Simulation summary

When Co on the Ni site at the (011) twin boundary in MnP-type NiSi (0.66 nm² per solute atom) is calculated with DFT-PBEsol (remark: not checked against measurements), the minimum segregation energy over all sites, relative to a substitutional site in bulk NiSi (negative if bound) is -0.02 eV.